First-principles data

## β-Ga2O3:Mo (C2/m, [Mo] = 6.3×10²⁰ cm⁻³, on 1.67% of Ga sites), periodic neutral impurity centers, 6 O in the first coordination shell, pristine r2SCAN lattice vectors, non-SOC calculation
LAK on r2SCAN geometries results
remark: not checked against measurements
share of the conduction band edge on Mo: 0.5 %
spin splitting of the conduction band edge (minority minus majority): 0.008 eV